Calculated properties

| Compound | Symmetry | System | Method | Static dielectric constant ε_0 |
|---|---|---|---|---|
| GaInO3 | R3c, rhombohedral | ε_biax = +1.5% in the (0001) plane | DFT (PBEsol) | 16.0 |